Computed values

KGa(SeO3)2 in Pnma / r²SCAN / mean phonon frequency (K): 116 cm-1 / mean phonon frequency (Ga): 219 cm-1 / mean phonon frequency (Se): 263 cm-1 / mean phonon frequency (O): 440 cm-1
In7Te10 in R32 / r²SCAN+rVV10 / mean phonon frequency (In): 114 cm-1 / mean phonon frequency (Te): 98 cm-1